{"compound": "α-cristobalite SiO2(101) with 4.9 single silanols per nm²", "system": "band of the Si-Cl stretch of Cl bonded to Si (one mode per cell) at the reacting site after the step O-SiMe3* + SiH2Cl2 → O-SiH2Cl* + SiMe3Cl (earlier: SiMe3(NMe2) binds at O-H and loses NMe2 as HNMe2), 1.6 nm² cell", "method": "rev-vdW-DF2", "remark": "such values missed their lab check in r2SCAN+rVV10; the product may have lower forms", "harmonic wavenumber [cm-1]": 504}